Computed values

theta-aluminum oxide (space group No. 12), Ga_Al-Mg_Al complex, charge 0, spin 1/2, on the Al site with 4 O at a mean 1.77 Å and the Al site with 6 O at a mean 1.93 Å, about C1 symmetry, nucleus: O with 2 Al at 1.72 to 1.73 Å and 1 Mg at 1.96 Å, 2.87 Å from the atom with the most spin
functional: HSE06
remark: HSE06, which gave the structure, may spread the hole too far
site-projected net spin of p character (PAW sphere): 0.029 electrons

monoclinic hafnia (space group No. 14), Sr_Hf-Li_i complex, charge 0, spin 1/2, about C1 symmetry, nucleus: O with 1 Li at 2.01 Å, 2 Hf at 2.02 to 2.10 Å, 1 O at 2.11 Å and 1 Sr at 2.46 Å, 2.11 Å from the atom with the most spin
functional: HSE06
remark: this charge is never the stable one
site-projected net spin of p character (PAW sphere): 0.370 electrons

hexagonal gallium nitride, Li_Ga-Sn_Ga complex, charge 0, spin 1/2, about C1 symmetry, nucleus: N with 4 Ga at 1.95 Å, 2.99 Å from the atom with the most spin
functional: HSE06
site-projected net spin of p character (PAW sphere): 0.035 electrons

ordered Hf0.5Zr0.5O2 (space group No. 7), La_Hf-Ta_Hf complex, polar orthorhombic phase, Hf and Zr in alternate (001) planes, charge +1, spin 1/2, about C1 symmetry, nucleus: O with 1 O at 2.08 Å, 2 Hf at 2.21 to 2.25 Å and 2 Zr at 2.22 to 2.33 Å, 2.08 Å from the atom with the most spin
functional: HSE06
remark: a lower, rearranged state exists
site-projected net spin of p character (PAW sphere): 0.347 electrons

magnesium oxide (space group No. 225), Na_Mg-Vac_Mg complex, charge +1, spin 2, about C2v symmetry, nucleus: O with 5 Mg at 2.06 to 2.09 Å, 3.04 Å from the atom with the most spin, mean of 2 alike
functional: HSE06
site-projected net spin of p character (PAW sphere): 0.161 electrons

h-boron nitride (space group No. 194), B_N-Mg_B complex, at the measured lattice, charge 0, spin 1/2, about C1 symmetry, nucleus: N with 3 B at 1.44 to 1.45 Å, 3.15 Å from the atom with the most spin, mean of 2 alike
functional: HSE06
site-projected net spin of p character (PAW sphere): 0.013 electrons

β-gallium(III) oxide, In_Ga-Vac_Ga complex, charge -1, spin 1, on the Ga site with 4 O at a mean 1.84 Å and the Ga site with 6 O at a mean 2.00 Å, about Cs symmetry, nucleus: O with 4 Ga at 1.87 to 2.10 Å, 9.73 Å from the atom with the most spin, mean of 2 alike
functional: HSE06
site-projected net spin of p character (PAW sphere): 0.023 electrons

monoclinic zirconium dioxide, C_O-Hf_Zr complex, charge -1, spin 1/2, on the O site with 4 Zr at a mean 2.21 Å, about C1 symmetry, nucleus: O with 2 Zr at 2.05 to 2.06 Å and 1 Hf at 2.16 Å, 2.95 Å from the atom with the most spin
functional: HSE06
remark: this charge is never the stable one
site-projected net spin of p character (PAW sphere): 0.016 electrons

wurtzite AlN (space group P63mc), vanadium (V, which isn't a vacancy) on Al's site, charge 0, spin 1, about C3v symmetry, nucleus: N with 3 Al at 1.87 to 1.89 Å and 1 V at 1.97 Å, 1.97 Å from the atom with the most spin, mean of 3 alike
functional: HSE06
site-projected net spin of p character (PAW sphere): -0.004 electrons